Calculated properties

CdZnTeSe [Pmm2]
functional: Stillinger-Weber (force field)
volume: 28 A^3/atom